Simulation summary

| crystal | symmetry | functional | calculated min. direct gap [eV] |
|---|---|---|---|
| RbLaTe4 | P4/nbm | HSE06 | 1.85 |